Zr2GeC MAX phase (space group P63/mmc) | PBEsol | volume 16.1 A^3/atom
TiMoMn4 (space group No. 216), biaxial ε∥ = +1.6%, (001) plane | r2SCAN | volume 12.4 A^3/atom
RbNa2Bi (space group Pmmn) | MACE-MPA-0 (machine-learned potential) | volume 38.3 A^3/atom
Fe6IrGa (space group No. 166) | HSE06 | volume 12.9 A^3/atom
FeSn4 (space group No. 124) | N12 | volume 21.9 A^3/atom
Ni2AgCu5 (space group No. 12), under uniaxial strain of +1% in the [001] direction | PET-OMat-S (machine-learned potential) | volume 12.3 A^3/atom
Sb2Ga2SSe5 (space group No. 8), under uniaxial strain of -0.75% in the [001] direction | r2SCAN+D3(BJ) | volume 24.2 A^3/atom
Cd2Sc3AlO8 (space group No. 166) | PBEsol | volume 12.3 A^3/atom